DFT results

Calculations on 4H-SiC with DFT (LDA) yield an average electron effective mass of 0.36 m0. As measured, SiC (P63mc) has an electron mass of 0.4 m_e (4H, per valley with 3 valleys, used for Richardson constant on (0001)). With DFT-r2SCAN, we obtain for Mo6SbS8 [No. 148] (+3% (0001) biaxial strain) a lattice strain perpendicular to the (0001) planes of -1.285 %. With EAM (force field), we obtain for Ni2PdPtFe4 [No. 25] (remark: without LO-TO splitting) an ω_max(Γ) of 266 cm-1. Calculations on Zn5MgO6 [No. 146] with DFT-PBEsol yield a cell length a of 5.616 Å, a cell length c of 15.63 Å, a density of 5.219 g/cc and an average nearest-neighbor distance ⟨dNN⟩ of 1.971 Å. Calculations on half-Heusler ScNiBi [F-43m] (-0.8% biaxial strain in the (001) plane) with DFT-PBE yield an elastic strain energy of 1.691 meV atom⁻¹ and a mean biaxial stress (tension positive) of -1.572 GPa. With DFT-PBE, we obtain for HfSrCO [No. 160] (-0.8% (0001) biaxial strain) an atomic volume of 15.0 Å3/atom. With RPBE, we obtain for Pb4CdZnO6 [No. 8] (remark: doubtful: it includes the strain energy of another functional's geometry) an enthalpy of formation of -0.94 eV atom⁻¹. With DFT (LDA), we obtain for WNbSe4 [No. 187] (-3.6% (0001) biaxial strain) (remark: without LO-TO splitting) an ω_max(Γ) of 326 cm-1.